DFT results

1. Hf2V2C3 (C2/m, #12): phonons alone in r²SCAN, at 300 K r2SCAN electron mean free path at 300 K 8.4 nm
2. InPb3Bi (P21/m, #11): phonons alone in r²SCAN, at 300 K r2SCAN electron mean free path at 300 K 2.2 nm